Calculated properties

hydroxylated α-Al₂O₃(0001) slab bearing 15.3 bridging OH per square nanometer of surface, band of the O-H stretch of weakly hydrogen-bonded OH bonded to two Al (the 2nd highest in wavenumber of 3 such; 2 modes per cell) at the reacting site after the step Ru(dmbd)(CO)3 → Ru(dmbd)(CO)2* + CO (dmbd = 2,3-dimethylbutadiene), 1.4 nm² per periodic cell by r²SCAN+rVV10 (remark: the product may have lower forms) => average bond length for the stretching mode 0.961 Å, k∥ (Cartesian, interatomic, along the bond) 48.8 eV/Å², H-bond distance from H to the acceptor C or O 2.33 Å